Simulation summary

At the PBEsol level, a neutral Si vacancy (next to 5 Fe and 3 Mn) in MnFeSi (P3m1) (36-atom cell) (remark: not the ground state; doubtful: the moment doesn't fit the electron count, so bands are partly filled on this k-mesh) shows a calculated gap between the highest occupied and lowest unoccupied levels of 0.000 eV.
According to SevenNet-l3i5 (machine-learned potential), Zr3MoC2N2 (Cm) has a lowest optical-branch frequency at the BZ center (negative for an imaginary mode) of 109.0 cm^-1.
At the rVV10 level, a Ge dopant on a Ga site in ordered In0.5Ga0.5S0.5Se0.5 (C2/m) (1 in every 6 substituted) (remark: doubtful: the moment doesn't fit the electron count, so bands are partly filled on this k-mesh) shows a calculated largest energy gap near the Fermi level of 0.288 eV and a calculated gap between the highest occupied and lowest unoccupied levels of 0.000 eV.
According to r²SCAN+D3(BJ)-ATM, Al3V2 (P4132) has a cell volume per atom of 14.7 Å3/atom.